Computed values

ordered AgAl0.5Ga0.5Se2 [I-4]
functional: MS2
mean electron effective mass: 0.13 m_e

BN [P63/mmc], +0.5% biaxial strain in the (0001) plane
functional: non-SCC DFTB+LJ (tight binding)
mean electron effective mass: 0.62 m_e

GeSn2N4 [P2_1/m], applied [100]–[010] shear of +3.6%
functional: r2SCAN+D3(BJ)
mean electron effective mass: 0.15 m_e

CsInO2 [P6_3/mmc], pressurized to 4 GPa
functional: WC
mean electron effective mass: 0.29 m_e

chalcopyrite ZnSiAs2 [I-42d], (100) in-plane biaxial strain of -3%, no out-of-plane cell relaxation
functional: mBJ
mean electron effective mass: 0.37 m_e

HgSO4 [F-43m], at 2 GPa
functional: PBE
mean electron effective mass: 0.45 m_e

Ga2AlPAs2 [Pm], under biaxial strain of +1% in the (001) plane
functional: PBE
mean electron effective mass: 0.17 m_e

GeSb2S4 [R3m], uniaxially strained by +0.5% along [0001]
functional: r2SCAN+rVV10
remark: doubtful: the gap is so narrow that the bands may be inverted
mean electron effective mass: 0.27 m_e

K2AgInF6 [Fm-3m]
functional: r²SCAN
mean electron effective mass: 0.49 m_e

Cs3NbO8 [I-42m]
functional: PBE
mean electron effective mass: 1.93 m_e

Sc4Al3N7 [R-3m], under biaxial strain of -1.5% in the (0001) plane
functional: r²SCAN
mean electron effective mass: 0.38 m_e

ordered In0.625Ga0.375S [C2]
functional: AM05
mean electron effective mass: 0.32 m_e